Carbon replacing silicon adjacent to titanium replacing silicon in β-silicon nitride (lowest-energy configuration for each charge state) was studied in DD-r2SCAN (remark: the supercell may bias an open shell's anisotropy; not checked against measurements), where its lowest principal value of the elastic dipole (positive if it expands the crystal) (charge -1, Fermi level at the valence band top) equals -3.2 eV, its middle principal value of the elastic dipole (positive if it expands the crystal) (charge -1, Fermi level at the valence band top) equals -1.7 eV and its highest principal value of the elastic dipole (positive if it expands the crystal) (charge -1, Fermi level at the valence band top) equals 18.3 eV.

The 81 O atoms in indium zinc oxide (amorphous, 1 In per 3 Zn) (pristine, quenched model 6) was studied in r2SCAN (remark: not checked against measurements; a learned potential made the glass), where its standard deviation over atoms of the initial-state O 1s shift equals 0.30 eV, its lowest initial-state O 1s binding-energy shift (relative to their mean) equals -0.73 eV and its highest initial-state O 1s binding-energy shift (relative to their mean) equals 0.81 eV.

Sodium replacing zinc adjacent to sodium replacing zinc in wurtzite zinc oxide (charge -1, spin 1/2, about Cs symmetry, nucleus: Zn with 4 O at 1.93 to 2.00 Å, 4.59 Å from the atom with the most spin, mean of 2 alike) was studied in HSE06, where its quadrupole coupling eQVzz/h of ⁶⁷Zn equals -8.53 MHz, its field-gradient asymmetry η equals 0.46, its net spin on the atom (in its Voronoi cell) equals 0.001 electrons and its net d spin on the atom (in its PAW sphere) equals 0.001 electrons.

Within HSE06 on r2SCAN geometries, an O atom (bonded to 2 Ga and 2 Zn; 3.87 Å from the defect) at an O vacancy holding two H (charge 0; as two H on metals; the missing O was bonded to 4 Zn; nearest metals Zn at 1.6 Å, Zn at 1.8 Å, Zn at 2.3 Å, Zn at 2.6 Å and Zn at 3.4 Å) in gallium zinc oxide (amorphous, 1 Ga per 2 Zn) (remark: such values missed their lab check; a learned potential made the glass) is found to have a quadrupole coupling C_Q of ¹⁷O of -3.61 MHz.

Within r2SCAN+rVV10, the reaction Cl* + H* → HCl(g) (recombinative desorption) at the two atoms of one dimer (Ga-Cl and P-H) on GaP(001) in its 2×4 mixed-dimer structure, otherwise bare (periodic cell with a 2.36 nm² cross section) (remark: not checked against measurements) is found to have a reaction energy (to the separated products) of 1.71 eV.

An In atom (bonded to 5 O; 3.24 Å from the defect) at interstitial H (charge -1; as H on metal; nearest metals In at 1.7 Å, Ga at 2.5 Å, Ga at 3.1 Å, Ga at 3.1 Å and In at 3.2 Å) in a-InGaZnO (In:Ga:Zn = 1:2:1) was studied in r2SCAN (remark: such values missed their lab check, which had only other elements; a learned potential made the glass; usually not the lowest form at this charge), where its quadrupole coupling C_Q of ¹¹⁵In equals -155 MHz and its field-gradient asymmetry η equals 0.60.

Within RPBE//rev-vdW-DF2, the reaction Rh(EtCp)(cod)* → Rh(EtCp)* + cod* on Rh(211) precovered with 1.1 (EtCp) per nm² (1.78 nm² cell, cod: 1,5-cyclooctadiene) (remark: an adsorbate's ring lies on the surface, and has nearly left its metal; DFT didn't follow the whole path; the reactant is unbound in this method, so this means little) is found to have an activation barrier from the adsorbed reactant of 1.01 eV.

Within PBEsol, a single Ag adatom on Ag(111) at +1.5% biaxial strain (remark: the same calculation in r2SCAN+rVV10 missed its lab check on metal adatoms) is found to have an adsorption energy from the free atom (negative if bound) of -2.326 eV.

Within PBEsol on r2SCAN geometries, beryllium replacing molybdenum in Mo3Al (Pm-3n) (remark: not checked against measurements) is found to have a solution energy (against bulk Be and bulk Mo) of 1.71 eV.

Aluminum replacing zirconium adjacent to scandium replacing zirconium in monoclinic zirconium dioxide (P21/c) (charge -1, spin 1/2, about C1 symmetry, nucleus: O with 3 Zr at 2.05 to 2.19 Å, 2.77 Å from the atom with the most spin) was studied in HSE06 (remark: this charge is never the stable one), where its isotropic ¹⁷O hyperfine coupling a equals -7.95 MHz, its axial ¹⁷O hyperfine coupling b (A∥ = a + 2b) equals -6.00 MHz, its quadrupole coupling eQVzz/h of ¹⁷O equals 1.04 MHz, its field-gradient asymmetry η equals 0.87, its net spin on the atom (in its Voronoi cell) equals 0.033 electrons and its net s spin on the atom (in its PAW sphere) equals 0.001 electrons.

Within RPBE, TiAl3 (I4/mmm) (D022 structure, in shear on (001) along [110], other stresses relaxed) (remark: past the first instability in r2SCAN) is found to have a true shear stress (at 21% shear strain) of 14.0 GPa, a true shear stress (at 22.7% shear strain) of 14.2 GPa, a true shear stress (at 24.5% shear strain) of 14.0 GPa and a true shear stress (at 28% shear strain) of 13.1 GPa.

the reaction HCOOH* → HCO* + OH* on Ru(0001) precovered with 1.3 (Cp) per nm² (1.59 nm² cell) was studied in r2SCAN+rVV10//rev-vdW-DF2 (remark: the same calculation in rev-vdW-DF2 missed its lab check on clean surfaces' barriers; any barrier to entering the layer is left out), where its energy of the transition state relative to the gas-phase reactant equals -0.83 eV.

the bond-breaking step MoO2I2* → MoO2I* + I* on hydrogen-precovered molybdenum (110), 10.7 H nm⁻² (simulation cell of 1.12 nm² in the surface plane) was studied in optB88-vdW//rev-vdW-DF2 (remark: the same calculation in rev-vdW-DF2 missed its lab check on clean surfaces' barriers), where its energy of the transition state relative to the gas-phase reactant equals -4.39 eV and its energy of the transition state less that on the clean surface, both relative to the gas equals 1.46 eV.

A Zn atom (bonded to 4 O; 3.75 Å from the defect) at an O vacancy (charge 0; the missing O was bonded to 2 In and 2 Zn; nearest metals In at 1.3 Å, Zn at 2.1 Å, In at 2.4 Å, Zn at 3.1 Å and Zn at 3.1 Å) in amorphous In-Ga-Zn oxide (In:Ga:Zn = 2:1:3) was studied in LAK on r2SCAN geometries (remark: such values missed their lab check; a learned potential made the glass), where its quadrupole coupling C_Q of ⁶⁷Zn equals -25.7 MHz.

polar orthorhombic (Pca21) HfO2 with Pr on 6.25% of the cation sites and compensating vacancies on 1.56% of the O sites (stress-free, one quasi-random Hf30Pr2O63 cell, uniform polarization reversal through the tetragonal structure) was studied in LDA (remark: not checked against measurements; the tetragonal structure is distorted), where its switching barrier equals 52.0 meV per formula unit, its energy of the reversed state relative to the start, with the dopants left in place equals 35.8 meV per formula unit and its spontaneous polarization (half the charge switched along c) equals 50.8 μC/cm².

A surface O atom (bonded to 3 In, and to B of the adsorbate; 0.2 Å above the adsorbate-free surface's top heavy atom) beside reacted BCl3 (split into BCl2 (on O) and Cl (on In)) on clean bixbyite In2O3(111) surface (surface coverage 0.56 nm⁻²) was studied in r2SCAN on r2SCAN+rVV10 geometries (remark: other products may be lower), where its Bader charge of O (ground state) equals -1.49 e and its Bader charge of O (with the core hole, counting its charge) equals -0.91 e.

The reaction Y-O-H* + SiH3(NiPr2) → Y-O-SiH3* + HNiPr2 (next cycle's ligand exchange; following O-H* + YCp3 → O-Y(C5H5)2* + CpH and then O-Y(C5H5)2* + H2O → O-Y(C5H5)(OH)* + CpH and then O-Y(C5H5)(OH)* + H2O → O-Y(OH)2* + CpH; the grafted Y is bonded to three O and one OH of the surface) on α-cristobalite SiO2(101) with 4.9 single silanols per nm² (1.63 nm² cell) was studied in r2SCAN+rVV10 (remark: a surface group had already gained or lost an atom, unlike in the equation; the reference surface relaxed to a lower form; the starting fragment isn't quite the equation's), where its zero-point correction to the activation barrier (from the adsorbed state) equals -0.11 eV, its zero-point correction to the transition-state energy (relative to the separated reactants) equals -0.03 eV, its zero-point correction to the adsorption energy before reaction equals 0.07 eV and its zero-point correction to the reaction energy (from the separated reactants to the separated products) equals 0.06 eV.

initially bare α-MoO3(010), after adsorbing 10.8 HF per nm² (1.29 nm² cell) was studied in r2SCAN+rVV10 (remark: a rebuilt layer, which a real surface needn't reach; the slab may be too thin), where its mean Bader charge after the modification (surface Mo bonded to 1 F of the added atoms) equals 2.89 e.

Within PBEsol on r2SCAN geometries, magnesium replacing ruthenium in Ru2Al3 (I4/mmm) (remark: not checked against measurements) is found to have a solution energy (against bulk Mg and bulk Ru) of 1.92 eV.

an added La atom in a-Zn2SiO4 (net charge +3, mean of the cells) was studied in PBEsol on r2SCAN geometries (remark: not checked against measurements; a learned potential made the glass; a lower path may be missing), where its barrier to migrate 10 Å from its lowest site equals 3.39 eV.

Within rev-vdW-DF2, the band of the rock of NH2 bonded to Ga (the lower in wavenumber of 2 such; one mode per cell) at the reacting site after the step N-H* + HfCl4 → N-HfCl3* + HCl on saturated GaN(10-10) with one Ga–NH2 bond per topmost Ga and one N–H bond per topmost N (lateral cell size 1.0 nm²) (remark: the product may have lower forms) is found to have a harmonic wavenumber of 788 cm-1.

An O atom (neighbours Ga at 1.86 Å (which has 4 O), Ga at 1.96 Å (3 O), In at 2.14 Å (6 O); 2.28 Å from the defect) at an O vacancy (charge 0; the missing O was bonded to 3 Ga; nearest metals Ga at 1.2 Å, Ga at 1.7 Å, Ga at 3.0 Å, Zn at 3.1 Å and Ga at 3.5 Å) in a-InGaZnO (In:Ga:Zn = 1:4:1) was studied in HSE06 ΔSCF on r2SCAN geometries (remark: not checked against measurements; a learned potential made the glass), where its core-level O 1s binding-energy shift (relative to its element's mean in the defect-free film) equals 0.18 eV.

C2H4/Cu(100), clean surface (molecular adsorption, coverage 0.99 nm⁻²) was studied in r2SCAN+rVV10 (remark: this method missed its lab check), where its adsorption energy (negative if bound) equals -0.77 eV.

Migration of the fluorine interstitial in ditungsten carbide (P-31m) (highest-D direction, (001) in-plane, exposed to HF and H2 each at 1 bar, Henrian behavior and no compound precipitation assumed) was studied in r2SCAN+rVV10 + harmonic transition-state theory on rescaled r2SCAN geometries and vibrations (remark: not checked against measurements; reaching this path from the most stable site may cost more), where its log10 of the permeability in atoms/(m s) (100 °C) equals -35.6, its log10 of the permeability in atoms/(m s) (400 °C) equals -11.9 and its log10 of the permeability in atoms/(m s) (800 °C) equals -0.8.

solid Al(C5Me5)2H (orthorhombic molecular crystal in Pbca with 8 formula units in the unit cell) was studied in rev-vdW-DF2, where its mean Al-C bond length equals 2.229 Å, its shortest intermolecular C-H contact equals 2.64 Å, its shortest intermolecular H-H contact equals 2.08 Å and its shortest intermolecular C-C contact equals 3.53 Å.

Within HSE06 ΔSCF on r2SCAN geometries, a Ga atom (neighbours O at 1.89, 1.95, 2.01 and 2.14 Å; H at 1.58 Å; nearest metal Ga at 2.81 Å; 1.58 Å from the defect) at an O vacancy with one H 3.6 Å away (charge -1; as H on metal; the missing O was bonded to 1 Ga and 3 Zn; the metals nearest to the vacant site are Zn at 1.2 Å, Ga at 1.6 Å, Zn at 2.4 Å, Ga at 3.0 Å and Ga at 3.5 Å) in a-InGaZnO (In:Ga:Zn = 1:3:2) (remark: not checked against measurements; a learned potential made the glass; metals trap two of the electrons, and in HSE06 such forms are almost never as stable as charge +1; without the cell's charged background, about 0.2 eV higher per unit of positive charge) is found to have a core-level Ga 2p binding-energy shift (relative to its element's mean in the defect-free film) of -0.07 eV.

Within r2SCAN on HSE06 geometries, aluminum replacing hafnium adjacent to tungsten replacing hafnium in monoclinic hafnia (P21/c) (charge 0, spin 1/2, about C1 symmetry, nucleus: Hf with 7 O at 2.02 to 2.24 Å, 3.38 Å from the atom with the most spin) is found to have a net spin on the atom (in its Voronoi cell) of 0.007 electrons.

An In atom (bonded to 5 O; 3.97 Å from the defect) at an O vacancy holding one H (charge -1; as H on metal; the missing O was bonded to 1 In, 1 Ga and 2 Zn; nearest metals In at 2.0 Å, Zn at 2.0 Å, Zn at 2.1 Å, Ga at 2.2 Å and Zn at 3.4 Å) in amorphous In-Ga-Zn oxide (In:Ga:Zn = 1:1:2) was studied in r2SCAN (remark: not checked against measurements; a learned potential made the glass; metals trap two of the electrons, and in HSE06 such forms are almost never as stable as charge +1; without the cell's charged background, about 0.2 eV higher per unit of positive charge; with the core hole its sign may differ), where its initial-state In 1s binding-energy shift (relative to its element's mean in the defect-free film) equals -0.08 eV and its initial-state In 1s binding-energy shift (relative to the same atom without the defect) equals 0.03 eV.

Within ωB97M-V/SMD//B3LYP-D4, the first intermediate in the aqueous cleavage of the Si-N bond of Si(OH)3-NHSi(NH2)3 (a cluster model of silicon nitride) by F⁻ (3 further explicit waters, etchant at 1 mol/L, associative path; at this point: adduct) is found to have a Si-N Wiberg bond order (bond to the leaving group) of 0.73, an intrinsic atomic orbital charge on the central Si of 1.85 e, an intrinsic atomic orbital charge on the leaving N of -1.20 e and a Si-F Wiberg bond order (new bond) of 0.39.

A C atom (bonded to 3 H and C) of intact adsorbed EtSH on clean anatase TiO2(101) surface (surface coverage 0.86 nm⁻²) was studied in HSE06 ΔSCF on r2SCAN+rVV10 geometries (remark: not checked against measurements), where its core-level C 1s binding-energy shift (relative to C bonded to 3 H and C in gaseous EtSH) equals -0.45 eV.

A Zn atom (bonded to 5 O; to 4 O without the defect; 3.30 Å from the defect) at interstitial H (charge -1; as a hydroxyl; nearest metals Zn at 2.3 Å, In at 2.5 Å, Zn at 2.5 Å, Zn at 2.7 Å and In at 3.0 Å) in amorphous In-Zn oxide (In:Zn = 1:1) was studied in r2SCAN (remark: not checked against measurements; a learned potential made the glass; it may ionize in a larger cell; metals trap two of the electrons, and in HSE06 such forms are almost never as stable as charge +1; includes a lasting rearrangement of the glass; without the cell's charged background, about 0.2 eV higher per unit of positive charge; with the core hole its sign may differ), where its initial-state Zn 1s binding-energy shift (relative to its element's mean in the defect-free film) equals -0.16 eV and its initial-state Zn 1s binding-energy shift (relative to the same atom without the defect) equals -0.17 eV.

Tc on Ge's site in rutile GeO2 (P42/mnm) (charge +1, spin 1, about C2h symmetry, nucleus: Ge with 6 O at 1.85 to 1.91 Å, 2.93 Å from the atom with the most spin, mean of 2 alike) was studied in PBEsol on HSE06 geometries (remark: the ground state is unsure; the isotropic part lacks core polarization), where its isotropic ⁷³Ge hyperfine coupling a equals -21.3 MHz and its axial ⁷³Ge hyperfine coupling b (A∥ = a + 2b) equals -0.54 MHz.